Calculated properties

Formula & Case & Functional & Remark & Shortest H_ads–Au_surf bond distance [Å] \\
\hline
atomic H/Au(111), clean surface & areal density of adsorbates: 0.86 nm⁻² & RPBE & the real surface's reconstruction is left out & 1.89 \\